Computed values

LAK on r²SCAN geometries predicts that a Zn atom (bonded to 4 O; 3.27 Å from the defect) at interstitial H (charge +1; as a hydroxyl; nearest metals Zn at 2.4 Å, Ga at 2.5 Å, Zn at 2.7 Å, Zn at 3.3 Å and Zn at 3.3 Å) in low-density amorphous InGaZnO4 (4.75 g/cm³) (remark: such values missed their lab check; a learned potential made the glass; includes a lasting rearrangement of the glass) has a zinc-67 quadrupolar coupling C_Q of 16.7 MHz.